Computed values

Task: estimate the DFT (PBEsol) result for N substituting for C in CoMnCTe (Pmn21) (1 in 8).
Answer: density of states N(E) averaged over approximately EF ± 0.4 eV 0.618 states/eV per atom, spin polarization near the Fermi level -12.29 %, total spin magnetic moment of the cell 17.67 μB and largest local spin magnetic moment μ_spin 2.029 μB

Q: What does DFT (PBE) give for Mo9B5P (Amm2) (middle pair)?
A: The density of states N(E) averaged over approximately EF ± 0.4 eV is 0.608 states/eV per atom and the binding energy Eb of the defect pair (negative for attraction) is -0.203 eV.

Q: What does DFT (PBE) give for scandium titanium nitride (ScTiN2) (R-3m, #166)?
A: The density of states N(E) averaged over approximately EF ± 0.4 eV is 0.302 states/eV per atom.

Task: estimate the DFT (PBEsol) result for NbVO4 (I41md).
Answer: density of states N(E) averaged over approximately EF ± 0.4 eV 0.408 states/eV per atom, spin polarization near the Fermi level 75.48 % and largest local spin magnetic moment μ_spin 1.285 μB

Task: estimate the TPSS result for a neutral Ti vacancy in TiTaAl6 (P4/mmm) (32-atom cell).
Answer: density of states N(E) averaged over approximately EF ± 0.4 eV 0.310 states/eV per atom

Q: What does r2SCAN meta-GGA give for a neutral vacant Sn site (Va_Sn) (site 1 of 4) in tin silicide (SnSi2) (P3m1, #156) (36-atom simulation cell)?
A: The density of states N(E) averaged over approximately EF ± 0.4 eV is 0.202 states/eV per atom.

Task: estimate the DFT (PBE) result for strontium platinum silicide (SrPtSi) (P213, #198).
Answer: density of states N(E) averaged over approximately EF ± 0.4 eV 0.260 states/eV per atom

Task: estimate the DFT (PBEsol) result for Au at a substitutional site (Au_Ru) in fcc Ru (substituted fraction x = 1/27).
Answer: density of states N(E) averaged over approximately EF ± 0.4 eV 1.050 states/eV per atom

Task: estimate the DFT-LDA result for Hf2Ti2CN3 (R3m).
Answer: density of states N(E) averaged over approximately EF ± 0.4 eV 0.337 states/eV per atom

Q: What does rSCAN give for indium aluminum carbide (InAl3C3) (P-6m2, #187)?
A: The density of states N(E) averaged over approximately EF ± 0.4 eV is 0.218 states/eV per atom.

Q: What does SCAN give for a Sc atom occupying a Ca lattice site (Sc_Ca) in intermetallic CaIn2 (P63/mmc, #194) (substituted fraction x = 1/12)?
A: The density of states N(E) averaged over approximately EF ± 0.4 eV is 0.222 states/eV per atom.

Task: estimate the DFT (PBEsol) result for Zn at a substitutional site (Zn_Cu) in Cu (substituted fraction x = 1/27) (remark: doubtful: the k-mesh, or the interpolation on it, may be too coarse).
Answer: density of states N(E) averaged over approximately EF ± 0.4 eV 0.315 states/eV per atom